Simulation summary

According to TM, Cu<sub>2</sub>In<sub>2</sub>Se<sub>3</sub>S (space group C2) (remark: doubtful: it includes the strain energy of another functional's geometry) has a ΔH<sub>mix</sub> relative to CuInSe<sub>2</sub> (I-42d) and CuInS<sub>2</sub> (I-42d) of 1.400 meV/atom.